DFT results

Task: estimate the transition-state theory on r²SCAN+rVV10 result for the reaction Ru(EtCp)2 → C14H17Ru* + H* (by C-H scission, on the surface's metal atoms; Ru(EtCp)2 = bis(ethylcyclopentadienyl)ruthenium) at a full inhibitor layer of butylsilane (bound by SiH3(nBu) → SiC4H11* + ½ H2; 5.6 per nm²) on bare TiN(100) (1.78 nm² cell, gas at 10 Pa) (remark: not checked against measurements; a structure isn't fully relaxed; from a constrained structure, not a true saddle; the final products' energy is unknown; the inhibitors move aside, over an unknown barrier; with estimated vibrations).
Answer: log10 of the net turnover frequency in s⁻¹ at 150 °C, neglecting competing reactions -73.5, log10 of the net turnover frequency in s⁻¹ at 250 °C, neglecting competing reactions -59.6 and log10 of the net turnover frequency in s⁻¹ at 350 °C, neglecting competing reactions -50.2

Q: What does transition-state theory on r²SCAN+rVV10 give for bis(ethylbenzene)molybdenum adsorbed on bare (0001) face of cobalt (1.47 nm² slab cell, gas phase at 10 Pa) (remark: a structure isn't fully relaxed; the adsorbed molecule has a nearly broken bond)?
A: The base-10 logarithm of the equilibrium fractional coverage of the intact adsorbate at 250 °C, without reactions is 0.0.

Task: estimate the transition-state theory on rev-vdW-DF2//r²SCAN+rVV10 result for the reaction Ta(NtBu)(NMe2)3 → Ta(NtBu)(NMe2)2* + NMe2* (Ta(NtBu)(NMe2)3 = (tert-butylimido)tris(dimethylamido)tantalum) at a full inhibitor layer of butanethiol (bound by BuSH → C4H9S* + ½ H2; 6.1 per nm²), less one molecule per cell, on bare (110) face of tungsten (1.48 nm² slab cell, gas phase at 10 Pa) (remark: not checked against measurements; from a constrained structure, not a true saddle; the final products' energy is unknown; the reference layer relaxed to a lower form; with estimated vibrations).
Answer: log10 of the net turnover frequency in s⁻¹ at 150 °C, neglecting competing reactions -74.7, log10 of the net turnover frequency in s⁻¹ at 250 °C, neglecting competing reactions -61.7 and log10 of the net turnover frequency in s⁻¹ at 350 °C, neglecting competing reactions -52.9

Task: estimate the optB88-vdW//r²SCAN+rVV10 result for the reaction Si-H* + RuCp2 → Si-Ru(C5H5)* + CpH (RuCp2 = bis(cyclopentadienyl)ruthenium) on Si-H-terminated α-cristobalite SiO2(101) (4.9 groups/nm²) (1.63 nm² supercell) (remark: not checked against measurements).
Answer: ΔE_rxn (separated reactants → adsorbed products) 1.48 eV, reaction energy from the separated reactants to the separated products 2.21 eV and product desorption energy 0.73 eV